Computed values

Within HSEsol, PdGa (space group Pm-3m) is found to have a density of states within about 0.2 eV of the Fermi level of 0.300 states/eV per atom and a mean Fermi velocity of 10.29 10⁵ m/s.
Within rVV10, CuSnGe₂O₆ (space group R3) is found to have a density of states within about 0.2 eV of the Fermi level of 0.554 states/eV per atom, a shear modulus (Hill average) of 36.45 GPa, a Young's modulus (Hill average) of 96.28 GPa, an elastic constant C11 of 240.1 GPa, an elastic constant C12 of 99.55 GPa and an elastic constant C13 of 51.07 GPa.
Within rev-vdW-DF2, Zr₄CdGa (space group I422) (ε_[110] = -2%, uniaxial) is found to have a density of states within about 0.2 eV of the Fermi level of 1.240 states/eV per atom.
AgZr₆Sn (space group P-6m2) was studied in HSE, where its density of states within about 0.2 eV of the Fermi level equals 0.786 states/eV per atom.
ordered Hf₀.₅Ti₀.₅SeTe (space group P2/m) ([010] axis strained by +2%, remaining dimensions unchanged) was studied in DFT-LDA, where its density of states within about 0.2 eV of the Fermi level equals 0.310 states/eV per atom, its energy relative to the unstrained cell equals 2.741 meV/atom and its uniaxial stress, positive in tension equals 1.772 GPa.
Within GGA-PBEsol, Ta₂AuAl (space group I4/mmm) is found to have a density of states within about 0.2 eV of the Fermi level of 0.616 states/eV per atom, a mean Fermi velocity of 4.375 10⁵ m/s, a shear modulus (Hill average) of 54.04 GPa, a Young's modulus (Hill average) of 148.2 GPa, an elastic constant C11 of 224.9 GPa and an elastic constant C12 of 215.2 GPa.
Rh5Ni (space group P4/mmm) (at 4 GPa) was studied in WC, where its density of states within about 0.2 eV of the Fermi level equals 1.436 states/eV per atom.
Within HSE, ZrAuZn₄ (space group P6/mmm) (+1.6% biaxial strain parallel to (11-20)) is found to have a density of states within about 0.2 eV of the Fermi level of 0.365 states/eV per atom, an energy relative to the unstrained cell of 5.219 meV/atom and a mean in-plane stress, positive in tension of 3.060 GPa.
SrPt4In (space group F-43m) was studied in HISS+SOC, where its density of states within about 0.2 eV of the Fermi level equals 0.294 states/eV per atom.
TiMo₄AlC₂ (space group P-6m2) (in the TiNb₄AlC₂ lattice) was studied in GGA-PBEsol, where its density of states within about 0.2 eV of the Fermi level equals 0.730 states/eV per atom.
ZrAl3-type Pd3In (space group I4/mmm) (-1% biaxial strain in the (100) plane) was studied in OFR2 (remark: doubtful: the average over energy may be far from the value at the Fermi level itself, and can even change the other way), where its density of states within about 0.2 eV of the Fermi level equals 0.429 states/eV per atom.
Within r²SCAN, Ta₃Sn (space group Pm-3n) (-2.4% biaxial strain parallel to (001)) is found to have a density of states within about 0.2 eV of the Fermi level of 0.961 states/eV per atom, an energy relative to the unstrained cell of 22.89 meV/atom and a mean in-plane stress, positive in tension of -9.206 GPa.
Within LDA+SOC, WC-type ZrS is found to have a density of states within about 0.2 eV of the Fermi level of 0.135 states/eV per atom.
Within r²SCAN, D022 VNi₃ (space group I4/mmm) (ε_[001] = -0.8%, uniaxial) is found to have a density of states within about 0.2 eV of the Fermi level of 0.605 states/eV per atom, a mean Fermi velocity of 2.922 10⁵ m/s, an energy relative to the unstrained cell of 0.429 meV/atom and a uniaxial stress, positive in tension of -1.722 GPa.
ordered Zr₂BTe₀.₅Se₀.₅ (space group P-6m2) (in the Zr₄C₂TeSe lattice) was studied in TPSS, where its density of states within about 0.2 eV of the Fermi level equals 0.506 states/eV per atom.
Ta₃Pd₂ (space group I4/mmm) was studied in r²SCAN, where its density of states within about 0.2 eV of the Fermi level equals 0.655 states/eV per atom.